Calculated properties

## Ga vacancy near the interface of Al2O3 on GaN(0001), d = 6.1 Å from interface 1 into GaN, (0001) Ga-face of GaN abutting Al2O3, NN: 4 N
TASK results
remark: one site in one model; not converged with the cell's size; the same calculation in HSE06 missed its lab check
E(-2/-3) − EV, with EV of GaN: 1.72 eV

## N vacancy near the interface of pseudomorphic Al0.25Ga0.75N on GaN(0001), d = 6.2 Å from interface 2 into GaN, (000-1) N-face of GaN abutting Al0.25Ga0.75N, NN: 4 Ga
TASK results
remark: one site in one model; one charge is only metastable; the same calculation in HSE06 missed its lab check
E(+3/+1) − EV, with EV of GaN: -0.05 eV
E(+2/+1) − EV, with EV of GaN: -0.13 eV

## O vacancy near the SiO2/polar-GaN interfaces, interface 1, GaN (0001) (Ga face)/amorphous SiO2, d = 2.5 Å into the SiO2, site bonded to 2 Si atoms
TASK results
remark: one site in one model; a metastable level in HSE06; a lower state of another sort isn't counted; the defect moves or rebonds away from this site; a charge may be bound only by the small cell; the same calculation in HSE06 missed its lab check
E(+2/+1) − EV, with EV of GaN: 2.04 eV

## an N vacancy near the interface of Si3N4 on the polar faces of GaN, 6.0 Å into the GaN from interface 2, the N face, (000-1), of GaN against Si3N4, at a site bonded to 4 Ga
r2SCAN meta-GGA results
remark: one site in one model; one charge is only metastable; the same calculation in HSE06 missed its lab check
E(+1/0) − EV, with EV of GaN: 2.38 eV
E(0/-1) − EV, with EV of GaN: 2.53 eV